- unsupported 5-cation-layer ZrO₂ (111) slab cleaved from the monoclinic P21/c phase, NH-for-O exchange at a coverage of 4 per 49 Å² on each surface: one-shot HSE06 on r²SCAN+rVV10 orbitals and geometries (remark: this method missed its lab check; sensitive to the arrangement of H; the k-mesh can miss a band edge) mean bulk-based ionization potential (IP) of the top and bottom surfaces 6.33 eV
- freestanding (001)-oriented HfO₂ thin film 6 cation layers thick, cut from the ferroelectric orthorhombic Pca2_1 phase, polar direction [001], HCl taken up on top and bottom (2 each per 26 Å² cell), faces identified by the polarization of the freshly cut slab: r²SCAN+rVV10 (remark: not checked against measurements; the film left that phase as it relaxed, and what it became depends on the search; sensitive to the arrangement of H; the k-mesh can miss a band edge) ionization potential of the positively poled surface 7.98 eV, ionisation energy at the polarisation's negative face 7.99 eV, electron affinity of the positive polar surface 3.88 eV, χ (P⁻ surface) 3.89 eV, calculated bandgap energy (counting any surface states) 4.10 eV